Simulation summary

Compound	System	Theory	Remark	Segregation energy from a substitutional site in bulk Mo (negative if bound) [eV]
Ti solute at the Σ11 (113)/[1-10] symmetrical tilt grain boundary of bcc Mo	on a Mo site at a distance of 2.8 Å from the grain boundary plane, 1 solute atom per 0.99 nm² of boundary	DFT (r2SCAN)	this method missed its lab check	0.12